B3LYP-D4/C-PCM predicts that the second transition state in the aqueous cleavage of the Sn-O bond of SnF3-OSi(OH)3 (a cluster model of a silicate of Sn) by HF2⁻ (3 further explicit waters, etchant at 1 mol/L, a path on which the metal first binds the new group; at this point: Sn-F forms and H transfer) has a Sn–O distance to the leaving group of 1.960 Å, an imaginary frequency magnitude of 63 1/cm, a forming Sn–F bond distance of 3.244 Å and a forming bond–leaving group bond angle of 73 degrees.
B3LYP-D4/C-PCM predicts that the 1st TS of Sn-O scission in SnO₂ wet etching (etchant H₃PO₄, water solvent, cluster model Sn(OH)₃-OSn(OH)₃) (6 further explicit waters, etchant at 1 mol/L, a path on which the metal first binds the new group; at this point: Sn-O forms) has a Sn–O distance to the leaving group of 2.069 Å, an imaginary frequency magnitude of 73 1/cm, a forming Sn–O bond distance of 3.285 Å and a forming bond–leaving group bond angle of 68 degrees.
B3LYP-D4/C-PCM predicts that the 1st TS of Sn-O scission in SnO₂ wet etching (etchant H₃PO₄, water solvent, cluster model Sn(OH)F₂-OSn(OH)₃) (3 further explicit waters, etchant at 1 mol/L, a path on which the metal first binds the new group; at this point: Sn-O forms) has a Sn–O distance to the leaving group of 2.070 Å, an imaginary frequency magnitude of 70 1/cm, a forming Sn–O bond distance of 2.982 Å and a forming bond–leaving group bond angle of 72 degrees.